Calculated properties

a free-standing (011) film of 8 cation layers cut from antipolar orthorhombic (Pbca) ZrO2, indexed on a 10.1 × 5.3 × 5.1 Å cell, with 3 H2O taken up on each face per 74 Å² cell by r2SCAN+rVV10 (remark: not checked against measurements) → in-plane surface stress τ in the direction of the 7.32 Å cell vector (positive in tension) 1.99 N/m, transverse surface stress (90° to the 7.32 Å cell axis, tensile > 0) -0.65 N/m, magnitude of the shear component of the surface stress along the 7.32 Å axis 0.35 N/m